PdCo<sub>4</sub>Fe<sub>5</sub> (P4/mmm), +1% biaxial strain in the (001) plane by CHGNet 0.3.0 (machine-learned potential) → cell volume per atom 11.9 Å3/atom
ScTaC2 (R-3m), +1.6% biaxial strain in the (0001) plane by r²SCAN → cell volume per atom 12.0 Å3/atom
Al<sub>2</sub>CuLi (Fm-3m) by WC → cell volume per atom 13.6 Å3/atom
TiSi<sub>3</sub>O<sub>8</sub> (P-4) by MACE-MPA-0 (machine-learned potential) → formation energy per atom -3.00 eV/atom
WMoTe4, sheet by PBE0@PBE → computed band gap 2.36 eV
AlTlPAs (Pmm2) by BLYP → arithmetic mean of the Voigt and Reuss shear moduli 28.78 GPa, Hill Young's modulus E<sub>H</sub> 71.69 GPa, Poisson's ratio (Hill) 0.245, v<sub>L</sub> (polycrystal) 4.109 km s⁻¹, transverse acoustic velocity v<sub>T</sub> in polycrystalline form 2.387 km s⁻¹, Debye characteristic temperature from elastic data 260.6 K
Ti<sub>2</sub>CaS<sub>4</sub> (C2/m) by GGA-PBEsol → density 3.215 g/cc, mean NN distance 2.479 Å, unit-cell edge length a 14.49 Å, lattice parameter b 3.478 Å, unit-cell edge length c 5.842 Å, β (conventional cell) 112.1 °
VZnNd<sub>2</sub>O<sub>6</sub> (P4/mmm) by GGA-PBEsol → electron spin polarization in an energy window around E<sub>F</sub> 90.30 %, largest atomic spin magnetic moment 3.028 Bohr magnetons